{"compound": "Ni5Ag2Sb", "space_group": "I4/mmm, no. 139", "method": "OFR2", "calculated energy band gap [eV]": 0.00}
{"compound": "ordered CdSe0.5Te0.5", "space_group": "P3m1, no. 156", "method": "DFT-PBEsol", "V/N [Å^3/atom]": 31.2}